Q: What does rVV10 give for CdI2-type SiS2 (uniaxial [11-20] strain of +1%)?
A: The theoretical minimum direct band gap is 1.857 eV.